DFT results

Formula	Space group	Functional	Remark	Result	experimental value
NaTlFe2O6	P21/m	r²SCAN+U	-	largest atomic moment 3.60 μB; magnetisation 0.88 T; size of the spin polarisation at Fermi level 100 %; lead of parallel spins over the best other order 16.8 meV per magnetic atom	-
intermetallic PuSc$_2$Ru	No. 65	GGA-PBE	-	volume 21 Å³/atom	-
Ge2 Sb1 Te2	No. 8	HSE	-	calculated least direct gap 0.73 eV	-
Nd1 O1 Sb1 Zn1	No. 129	GGA-PBE	4f moments left out	net magnetic moment 0.0 μB/atom	-
H1 O4 P1 V1	No. 36	r²SCAN+U	-	volume 10 Å³/atom	-
intermetallic TiFe$_3$Co$_4$	No. 229	r²SCAN	-	volume 12 Å³/atom	-
intermetallic Li$_2$Ta$_3$Os$_2$Al	No. 224	GGA-PBE	-	calculated band gap 0.0 eV	-
potassium tantalum sulfide KTaS$_3$	No. 4	r²SCAN+rVV10	-	formation energy -1.3 eV/atom	-
Li7 S2 Sb1	No. 156	r²SCAN	-	density 2.30 g/cm³; energy above competing phases 98 meV/atom; cohesive energy 3.05 eV/atom	-
potassium thallium fluoride K$_4$TlF$_5$	No. 71	HSE	-	net magnetic moment 0.0 μB/atom	-
manganese(II) molybdate	No. 216	GGA-PBE	-	formation energy -1.9 eV/atom	MnMoO4 (monoclinic, C2/m): formation enthalpy -1191.6 kJ/mol (298 K)
potassium orthogermanate	No. 15	GGA-PBE	-	net magnetic moment 0.0 μB/atom	-
F3 Ir2 Mn1 O5 Rh1	No. 31	r²SCAN+U	-	shear modulus 68 GPa; Young's modulus 180 GPa	-
SiP2	P-42m	r²SCAN+rVV10	-	formation energy 0.0 eV/atom	-
bismuth iron telluride Bi$_2$FeTe$_4$	No. 166	r²SCAN+rVV10	-	largest atomic moment 3.37 μB; magnetisation 0.00 T	-
iron technetium oxide FeTcO$_3$	No. 33	r²SCAN+U	-	largest atomic moment 3.37 μB; magnetisation 0.00 T; lead of parallel spins over the best other order -118 meV per magnetic atom	-
rubidium lead oxide Rb$_2$Pb$_2$O$_3$	No. 155	DD-r²SCANH with spin-orbit coupling	-	calculated band gap 2.5 eV	-
fcc Pr	Fm-3m	r²SCAN	-	density 6.40 g/cm³; energy above competing phases 12 meV/atom; states at Fermi level 1.48 per eV per atom	density 6.805 g/cm³ (β, fcc, calculated from cell dimensions)
Pt2AgSi	Cmcm	r²SCAN	-	density 14.02 g/cm³; energy above competing phases 122 meV/atom; states at Fermi level 0.26 per eV per atom	-
uranyl dichloride	No. 62	r²SCAN+rVV10	-	shear modulus 19 GPa; Young's modulus 47 GPa	-
intermetallic K$_2$ThBi$_2$	No. 166	r²SCAN+rVV10	-	formation energy -0.5 eV/atom	-
calcium copper silicide Ca$_2$CuSi$_3$	No. 69	GGA-PBE	-	formation energy -0.5 eV/atom	-
intermetallic Li$_9$Sm$_3$Tl$_4$	No. 5	GGA-PBEsol	-	formation energy -0.2 eV/atom	-
hexagonal trilithium phosphide	No. 194	r²SCAN	-	shear modulus 36 GPa; Young's modulus 84 GPa	-